Computed values

With DFT (r2SCAN), we obtain for wurtzite MgS in P6_3mc a bulk modulus of 60 GPa. Experimentally, MgS (Fm-3m) has a bulk modulus of 78.9 GPa.
Calculations on monoclinic KCu(HSeO3)2Cl in P2/c with r²SCAN+U yield a mean Bader charge (K) of 0.89 e, a mean Bader charge (Cu) of 1.25 e, a mean Bader charge (H) of 0.65 e, a mean Bader charge (Se) of 2.08 e, a mean Bader charge (Cl) of -0.76 e and a mean Bader charge (O) of -1.14 e.
With DFT (r2SCAN), we obtain for monoclinic Ca2(CN2)Cl2 in C2/m a hole mass (at 4° from a) of 0.95 m_e, a hole mass (along b) of 4.0 m_e and a hole mass (at 4° from the normal to the ab plane) of 18 m_e.
Calculations on orthorhombic K9BiP4S16 in P2_12_12 with r²SCAN+rVV10 yield an electron density of states mass of 8.4 m_e, an effective density of conduction states at 300 K of 6.1e+20 per cm³, a distance to the next conduction band of 0.00 eV, a hole mass of 4.5 m_e, a hole density of states mass of 3.7 m_e and an effective density of valence states at 300 K of 1.8e+20 per cm³.
With DFT (r2SCAN), we obtain for Bi2Mo3O10(TeO3)2 in C2/c a mean Bader charge (Bi) of 2.12 e, a mean Bader charge (Mo) of 2.83 e, a mean Bader charge (Te) of 2.43 e and a mean Bader charge (O) of -1.10 e.
Calculations on TaNb5Ru4 in C2/m with DFT (r2SCAN) yield an energy of formation of -0.29 eV/atom.
With DFT (r2SCAN), we obtain for PaTi6Sn4 in R-3m a mean Bader basin volume (Pa) of 23.8 Å³, a mean Bader basin volume (Ti) of 13.9 Å³ and a mean Bader basin volume (Sn) of 28.7 Å³.
With r²SCAN shifted to the HSE06 gap, we obtain for SrTiV2O8 in C2/m an onset of direct absorption at 1 per μm of 4.04 eV, a calculated onset above band gap of 0.22 eV, an onset of direct absorption at 10 per μm of 4.55 eV, a direct absorption at 589 nm of 0.00 per μm and an efficiency of an ideal solar cell 0.5 μm thick by direct absorption of 0.0 %.
Calculations on SrAuGa3 in Cmcm with DFT (r2SCAN) yield an energy of formation of -0.59 eV/atom.
Calculations on Ca2IrZn in R3m with r²SCAN+rVV10 yield an absorption of a small sphere in water (400 to 700 nm) of 25 μm²/μm³ and an absorption of a small sphere in water (700 to 1350 nm) of 9.9 μm²/μm³.
With DFT (r2SCAN), we obtain for orthorhombic Ti-Cu-Ga compound Ti3Cu4Ga4 in Immm an energy of formation of -0.33 eV/atom.
With DFT (r2SCAN), we obtain for trigonal ordered Hf0.25Ti0.75As in P3m1 a mean interband ε2 from 800 to 2500 nm of 37.